{"formula": "TaN", "sg": "P-6m2", "case": "WC-type phase, hydrostatically compressed to 8 GPa, then sheared along [1-100] on (0001), other stresses kept at their preload values, stress and strain measured from the preloaded state", "xc": "r2SCAN", "shear-induced dilatation at 17.5% shear strain [%]": 2.3, "shear-induced dilatation at 19.2% shear strain [%]": 2.8, "shear-induced dilatation at 21% shear strain [%]": 3.3}
{"formula": "AlN", "sg": "P6_3mc", "case": "wurtzite phase, under pure shear stress on the (0001) plane in the [2-1-10] direction", "xc": "r2SCAN", "shear-induced dilatation at 1.4% shear strain [%]": 0.0, "shear-induced dilatation at 3.5% shear strain [%]": 0.0, "shear-induced dilatation at 7% shear strain [%]": 0.0, "shear-induced dilatation at 10.5% shear strain [%]": -0.1, "shear-induced dilatation at 14% shear strain [%]": -0.3, "shear-induced dilatation at 17.5% shear strain [%]": -0.5}
{"formula": "Ta", "sg": "Im-3m", "case": "uniaxial strain ⊥ (111), zero transverse strain", "xc": "r2SCAN", "volume change at 18% tensile strain [%]": 18.0, "volume change at 21% tensile strain [%]": 21.0, "volume change at 24% tensile strain [%]": 24.0}
{"formula": "GaAs", "sg": "F-43m", "case": "ordered alloy with C on 1 of 8 Ga sites, neutral Ga7CAs8 cell of symmetry F-43m, in tension along [111], other stresses relaxed", "xc": "r2SCAN", "remark": "the structure may change to another form before the highest stress; run without spin, though a magnetic state lies lower at the highest stress", "volume change at 11.6% tensile strain [%]": 7.9, "volume change at 11.9% tensile strain [%]": 8.2, "volume change at 12.5% tensile strain [%]": 8.8, "volume change at 15% tensile strain [%]": 11.1, "volume change at 17.5% tensile strain [%]": 13.4, "volume change at 20% tensile strain [%]": 15.7}
{"formula": "NiAl", "sg": "Pm-3m", "case": "tensile axis ∥ [100], all other σ_ij = 0", "xc": "r2SCAN", "volume change at 1% tensile strain [%]": 0.2, "volume change at 2.5% tensile strain [%]": 0.5, "volume change at 5% tensile strain [%]": 1.0, "volume change at 7.5% tensile strain [%]": 1.5, "volume change at 10% tensile strain [%]": 1.9, "volume change at 12.5% tensile strain [%]": 2.2}
{"formula": "Cu", "sg": "Fm-3m", "case": "under a constant hydrostatic tension of 2 GPa, in tension along [100], other stresses relaxed, stress and strain counted from the hydrostatic state", "xc": "r2SCAN", "remark": "past the first instability in r2SCAN", "volume change at 37.5% tensile strain [%]": 20.9, "volume change at 40% tensile strain [%]": 22.8, "volume change at 42.5% tensile strain [%]": 24.6}
{"formula": "W", "sg": "Im-3m", "case": "tensile axis ∥ [110], all other σ_ij = 0", "xc": "r2SCAN", "volume change at 15% tensile strain [%]": 7.9, "volume change at 17.5% tensile strain [%]": 9.6, "volume change at 20% tensile strain [%]": 11.3}
{"formula": "CoSi2", "sg": "Fm-3m", "case": "CaF2-type, under uniaxial tensile stress along [111]", "xc": "r2SCAN", "remark": "the structure may change to another form before the highest stress; past the first instability in r2SCAN", "volume change at 25% tensile strain [%]": 11.8, "volume change at 27.5% tensile strain [%]": 13.2, "volume change at 30% tensile strain [%]": 14.5, "volume change at 32.5% tensile strain [%]": 15.6, "volume change at 35% tensile strain [%]": 16.5, "volume change at 37.5% tensile strain [%]": 16.6}
{"formula": "Si3N4", "sg": "P6_3/m", "case": "β-Si3N4 type, pure shear stress on the (01-10) plane in the [2-1-10] direction", "xc": "r2SCAN", "remark": "past the peak, where the crystal may have given way", "shear-induced dilatation at 20.6% shear strain [%]": -2.3}
{"formula": "Rh", "sg": "Fm-3m", "case": "tensile axis ∥ [110], all other σ_ij = 0", "xc": "r2SCAN", "volume change at 11.2% tensile strain [%]": 4.1, "volume change at 12.5% tensile strain [%]": 4.2}
{"formula": "LiTaO3", "sg": "R3c", "case": "LiNbO3-type phase, under pure shear stress on (0001) along [-1100]", "xc": "r2SCAN", "shear-induced dilatation at 1.4% shear strain [%]": 0.0, "shear-induced dilatation at 3.5% shear strain [%]": 0.1, "shear-induced dilatation at 7% shear strain [%]": 0.4, "shear-induced dilatation at 10.5% shear strain [%]": 1.0, "shear-induced dilatation at 14% shear strain [%]": 1.9}
{"formula": "Ru", "sg": "P6_3/mmc", "case": "uniaxial tension along [0001] superimposed on a constant hydrostatic tensile stress of 2 GPa, other stress components relaxed, stress and strain relative to the hydrostatic state", "xc": "r2SCAN", "remark": "past the first instability in r2SCAN", "volume change at 7.5% tensile strain [%]": 4.6, "volume change at 10% tensile strain [%]": 6.3, "volume change at 12.5% tensile strain [%]": 8.1, "volume change at 15% tensile strain [%]": 9.6, "volume change at 17.5% tensile strain [%]": 11.1, "volume change at 20% tensile strain [%]": 12.4}